First-principles data

| Compound | Symmetry | Case | Method | Result |
|---|---|---|---|---|
| ordered Ga$_{0.5}$Al$_{0.5}$N | P3m1 | - | r2SCAN+rVV10 | calculated Kane parameter E$_p$ for the transition across the lowest direct bandgap 7.85 eV |
| calcium-ferrite-type CaGa$_2$O$_4$ | Pnma | gap: HSE06, wavelength: 589, thickness: 500 | r²SCAN | calculated Kane parameter E$_p$ for the transition across the lowest direct bandgap 2.64 eV |
| Ba$_2$Cu$_7$(AsO$_4$)$_6$ | P$\bar{1}$ | - | r2SCAN+U | calculated Kane parameter E$_p$ for the transition across the lowest direct bandgap 0.00 eV; calculated optical absorption edge minus bandgap 0.17 eV; refractive-index anisotropy at 589 nm 0.233; index of refraction n for 589 nm light 2.18 |
| MgGe(BO3)2 | R-3 | - | r²SCAN | calculated Kane parameter E$_p$ for the transition across the lowest direct bandgap 2.35 eV |